| crystal | space group | case | method | remark | result |
|---|---|---|---|---|---|
| ZrHf₅C₃N₃ | P3m1, No. 156 | neutral N vacancy (site 1 of 3), 36-atom cell | DFT-r2SCAN | - | average outward relaxation of the first-neighbor shell around the defect 0.074 angstrom; maximum change in position of a host atom 0.086 angstrom |
| lutetium(III) telluride | R3̄, No. 148 | (112̄0) face, 11.0 Å film | DFT-PBEsol | - | specific surface energy 0.61 J/m^2 |
| monoclinic barium orthotitanate | - | H-on-O substitution (site 1 of 4), 1 in 16 | PBEsol+SOC | - | total spin moment per cell 1 Bohr magnetons; maximum atom-resolved spin moment 0.494 Bohr magnetons; largest orbital moment magnitude on any atom 0.006 Bohr magnetons |
| MnIn₃Mg₂S₈ | R3̄m, No. 166 | Ag-on-Mg substitution, 1 in 4 | DFT-HSE06 | - | density of electronic states g(E) within roughly 0.4 eV on either side of the Fermi level 0.096 states/eV per atom; spin polarisation of the electronic states near the Fermi level 89.31 %; total spin moment per cell 7 Bohr magnetons; maximum atom-resolved spin moment 4.195 Bohr magnetons |
| PbBrI | Pnma, No. 62 | (001) face, 10.6 Å film | PBEsol+D3(BJ) | doubtful: it includes the strain energy of another functional's geometry | specific surface energy 0.48 J/m^2 |
| Co₄HfAs₂ | P4₂/mnm, No. 136 | - | DFT-HSE06 | - | total magnetic moment per atom 0.89 μB/atom |
| InCu₂Sc₂ | P4/mbm, No. 127 | (100) face, 14.3 Å film | optB86b-vdW | - | density of electronic states g(E) within roughly 0.2 eV on either side of the Fermi level 0.897 states/eV per atom |
| YAu | - | (100) film, about 11 Å thick, with Ag for the outermost Au | DFT-PBEsol | - | density of electronic states g(E) within roughly 0.2 eV on either side of the Fermi level 0.726 states/eV per atom |
| PdMnS₂ | R3̄m, No. 166 | (112̄0) face, 9.3 Å film | DFT-HSE06 | - | calculated band gap Eg 0.00 eV |
| Ca₃Sb₂S₄Te₂ | R3̄m, No. 166 | - | DFT (LDA) | - | calculated widest DOS gap near the Fermi level EF 0.957 eV; calculated energy gap between occupied and unoccupied states 0.957 eV |
| B2 cobalt monosilicide | - | Ti-on-Co substitution, 25% Ti | DFT-PBEsol | - | density of electronic states g(E) within roughly 0.4 eV on either side of the Fermi level 0.702 states/eV per atom; spin polarisation of the electronic states near the Fermi level -16.02 %; total spin moment per cell 1.11 Bohr magnetons; maximum atom-resolved spin moment 0.409 Bohr magnetons |
| TaNbPdS6 | Cm | - | TM | doubtful: it includes the strain energy of another functional's geometry | ΔHf -0.93 eV per atom |
| PtFe₃ | I4/mmm, No. 139 | (100) face, 5.5 Å film | DFT-HSE06 | doubtful: it includes the strain energy of another functional's geometry | specific surface energy 1.89 J/m^2 |
| LaY14Zr | P4/mmm | - | DFT-PBEsol | - | density of electronic states g(E) within roughly 0.4 eV on either side of the Fermi level 1.492 states/eV per atom |
| vanadium ditelluride | R3m, No. 160 | freestanding sheet, 4 layers | r²SCAN+D3(BJ) | doubtful | VBM depth below vacuum 5.12 eV |
| MnScF₅ | C2/c, No. 15 | In-on-Mn substitution, 1 in 4 | DFT-HSE06 | - | calculated widest DOS gap near the Fermi level EF 2.397 eV; calculated energy gap between occupied and unoccupied states 1.763 eV; total spin moment per cell 16 Bohr magnetons; maximum atom-resolved spin moment 4.395 Bohr magnetons |